DFT results

| compound | space group | system | functional | remark | result |
|---|---|---|---|---|---|
| Si in place of one Mo atom in the top plane of the Mo(111) surface | - | - | rev-vdW-DF2 | this method missed its lab check on pure metals | E_f(Si_Mo) with respect to solid Si and Mo -1.63 eV; segregation energy relative to the equivalent site 5.2 Å below the surface (negative if this site is favored) -1.54 eV |
| ZrO2:Ti (Pca2₁, Ti on 6.25% of cation sites) | - | epitaxially strained to the (001) plane of the polar phase at -3% biaxial strain, in its own lowest-energy orientation, single Zr30Ti2O64 SQS | HSE06 on r2SCAN+rVV10 geometries | not checked against measurements | ΔE vs. polar Pca21 film -55.5 meV per formula unit |
| polar orthorhombic (Pca21) Hf0.5Zr0.5O2 with Lu on 12.5% of the cation sites and Ta on 12.5% of the cation sites | - | stress-free, one quasi-random Hf12Zr12Lu4Ta4O64 cell | r2SCAN meta-GGA | not checked against measurements | mean optical dielectric constant 4.89 |
| gaseous SnCl3(OiPr) | - | name: trichloro(isopropoxo)tin | ωB97M-V//ωB97X-D3(BJ) | not checked against measurements | IP_vert 10.47 eV; vertical EA 0.80 eV; adiabatic electron affinity (EA_a) 2.22 eV; VDE of the anion 3.57 eV |
| Si2 adsorbed on Al-terminated RuAl(100) | - | - | RPBE//rev-vdW-DF2 | the same calculation in rev-vdW-DF2 missed its lab check | formation energy referenced to gas-phase SiH4 and H2 0.17 eV |
| amorphous In-Ga-Zn oxide (In:Ga:Zn = 1:1:2) | - | Zn atom (bonded to 4 O; 3.80 Å from the defect) at an O vacancy (charge +2; the missing O was bonded to 1 In and 3 Zn; nearest metals In at 2.1 Å, Zn at 2.3 Å, Zn at 2.5 Å, Zn at 2.8 Å and Ga at 3.4 Å) | HSE06 on r2SCAN geometries | such values missed their lab check; a learned potential made the glass | nuclear quadrupole coupling constant C_Q of ⁶⁷Zn 21.1 MHz |
| ordered Sc0.125Al0.875N | Cm | As replacing Sc (AsSc), chemically ordered alloy | DD-RSH-CAM | - | highest stable defect charge state 2 e; minimum stable charge state -2 e |
| w-GaN:Y with Y at 4.17% of cation sites | - | zero external stress, random alloy modelled by one Ga46Y2N48 SQS | DFT (PBEsol) | not checked against measurements | lattice constant a 3.207 Å; unit-cell edge c 5.208 Å |
| gas-phase ion-pair formation e⁻ + 1,3,5-C6H3F3 → C6H3F2⁺ (SMILES Fc1c[c]cc(F)c1) + F⁻ + e⁻ | - | parent molecule: 1,3,5-trifluorobenzene | r2SCAN-D4//ωB97X-D3(BJ) | not checked against measurements | thermochemical threshold Eth(0 K) 10.94 eV |
| bare W(110) slab | - | reaction SiMe3Cl → SiMe3* + Cl* (SiMe3Cl = chlorotrimethylsilane), 1.13 nm² surface unit cell | r2SCAN+rVV10 | - | transition-state Bader charge of the reacting W atom 0.04 e; transition-state Bader charge of the reacting Si atom 2.66 e; transition-state Bader charge of the reacting Cl atom -0.75 e |
| gas-phase dissociative electron attachment e⁻ + RhCp(CO)(NMe3) → Rh(CO)(NMe3) + Cp⁻ | - | - | r2SCAN-D4//ωB97X-D3(BJ) | not checked against measurements | thermochemical threshold Eth(0 K) 1.32 eV |
| otherwise hydrogen-covered silicon (001)-(2×1) surface with SB steps in the rebonded configuration | - | reaction GeH4(g) → GeH3* + H* (dissociative adsorption; GeH3 goes to the Ge atom and H to the Si atom) at two neighbouring rebonded atoms at a step's foot (bare Si and bare Ge), surface cell area 4.73 nm² | transition-state theory on rev-vdW-DF2//r2SCAN+rVV10 | r2SCAN+rVV10 missed its lab check on barriers | log10 k (s⁻¹) for barrier crossing from the adsorbed state, 400 °C 11.4; log10 k (s⁻¹) for barrier crossing from the adsorbed state, 600 °C 11.5; log10 k (s⁻¹) for barrier crossing from the adsorbed state, 800 °C 11.6; log10 k (s⁻¹) for barrier crossing from the adsorbed state, 1000 °C 11.7 |
| alpha-Al2O3 | R-3c | C on Al's site next to interstitial O, charge -3 | r2SCAN meta-GGA | - | ⟨q_Bader⟩ over 2 O atoms at 3.2 Å from the defect centre -1.65 e; Bader partial charge q on one oxygen atom lying 3.5 Å from the defect center -1.67 e |
| amorphous Ga2O3 | - | O vacancy (charge +1; the missing O was bonded to 3 Ga; nearest metals Ga at 1.7 Å, Ga at 1.7 Å, Ga at 1.8 Å, Ga at 3.7 Å and Ga at 3.7 Å) | HSE06 hybrid DFT | not checked against measurements; a learned potential made the glass | Eq − ½(E_(q−1) + E_(q+1)) (> 0: charge state q never stable) 0.98 eV |
| nitrogen–hafnium neutral-atom pair in isolation | - | lowest electronic state found, unrestricted calculation | scalar-relativistic r2SCAN | - | N↑ − N↓ at 1.2 Å separation 1; N↑ − N↓ at 1.3 Å separation 1; N↑ − N↓ at 1.4 Å separation 1; N↑ − N↓ at 1.5 Å separation 1 |
| ZrO2 in the tetragonal P42/nmc structure with La replacing 18.8% of the cations, charge-balanced by vacancies on 4.69% of the O sites | - | zero external stress, random alloy modelled by one Zr26La6O61 SQS | HSE06 on r2SCAN+rVV10 geometries | not checked against measurements; the tetragonal cell is distorted, and is tetragonal only on average; nearer to cubic than to tetragonal | calculated electronic band gap (counting any defect levels) 5.18 eV |